Calculated properties

tetragonal lead titanate [P4mm, #99], (001) biaxial strain, ε = +2% by GGA-PBE => strain energy 5.189 meV atom⁻¹, mean biaxial stress (tension positive) 2.731 GPa
Mo2W5C7 [Cm, #8], uniaxial strain ε = +1.2% along [001] by PET-OMAD-S (machine-learned potential) => strain energy 2.616 meV atom⁻¹, stress along the uniaxial loading direction (positive for tension) 6.868 GPa
MgCdTe2 [R3m], -2% biaxial strain in the (0001) plane by PET-OMat-S (machine-learned potential) => strain energy 5.445 meV atom⁻¹, mean biaxial stress (tension positive) -1.273 GPa
orthorhombic SnWO4, (100) biaxial strain, ε = -1% by PET-OMAD-S (machine-learned potential) => strain energy 1.348 meV atom⁻¹, mean biaxial stress (tension positive) -1.680 GPa
calcium chloride, atomically thin sheet, -3% in-plane uniaxial strain perpendicular to the shortest lattice vector by GGA-PBEsol => strain energy 3.293 meV atom⁻¹, σ_2D (uniaxial, tensile positive) -0.736 N/m
ordered MoS1.25Se0.25Te0.5 [Cm, #8], (100) biaxial strain, ε = +0.75% by rev-vdW-DF2 => strain energy 1.443 meV atom⁻¹, mean biaxial stress (tension positive) 1.590 GPa
Si2GeO6 [C222, #21], (100) biaxial strain, ε_∥ = +2.4%, ε_⊥ = 0 by SevenNet-l3i5 (machine-learned potential) => strain energy 13.16 meV atom⁻¹, mean biaxial stress (tension positive) 5.710 GPa
ordered LaTa0.5Nb0.5O4 [P2, #3], uniaxial strain ε = +1% along [001] by MACE-MPA-0+D3(BJ) (machine-learned potential) => strain energy 0.652 meV atom⁻¹, stress along the uniaxial loading direction (positive for tension) 1.547 GPa
Ag4NaBr5 [C2/m, #12], (001) biaxial strain, ε = +0.8% by MACE-MPA-0 (machine-learned potential) => strain energy 0.399 meV atom⁻¹, mean biaxial stress (tension positive) 0.307 GPa
ordered Na0.5Li0.5NbO3 [R3, #146], uniaxial strain ε = -0.8% along [0001] by MACE-MPA-0 (machine-learned potential) => strain energy 0.352 meV atom⁻¹, stress along the uniaxial loading direction (positive for tension) -1.192 GPa
NiCoFe [Imm2, #44], +3% axial strain along [010] at fixed cross-section by PET-OMat-S (machine-learned potential) => strain energy 2.021 meV atom⁻¹, stress along the uniaxial loading direction (positive for tension) -0.553 GPa
ordered Mg0.25Zn0.75O [Cm, #8], (100) biaxial strain, ε = -1.2% by GGA-PBEsol => strain energy 2.251 meV atom⁻¹, mean biaxial stress (tension positive) -2.545 GPa